Simulation summary

Compound, Space group, Functional, Hole mass (along b) [m_e], Hole mass (at 19° from c) [m_e], Hole mass (at 19° from the normal to the bc plane) [m_e]
SrCo₃(P₂O₇)₂, "P2₁/c, monoclinic", r²SCAN+U, 9.5, 15, 28